r2SCAN+U predicts that CaYMn2O6 (Pmc21) (remark: metallic, and in good metals electrons carry most of the heat) has a bulk modulus divided by modulus of rigidity of 2.44, a speed of longitudinal sound waves of 7.47 km s⁻¹, a transverse wave speed c$_T$ of 3.85 km s⁻¹, a mean sound speed of 4.31 km s⁻¹, a Debye temperature (Θ$_D$) of 580 K and a minimum lattice thermal conductivity κ$_{min}$ of 1.7 W m-1 K-1.
DFT-r2SCAN gives Mg$_2$Zr$_5$O$_{12}$ (No. 2) a bulk modulus divided by modulus of rigidity of 2.42, a speed of longitudinal sound waves of 7.41 km s⁻¹, a transverse wave speed c$_T$ of 3.82 km s⁻¹, a mean sound speed of 4.28 km s⁻¹, a Debye temperature (Θ$_D$) of 561 K and a minimum lattice thermal conductivity κ$_{min}$ of 1.6 W m-1 K-1.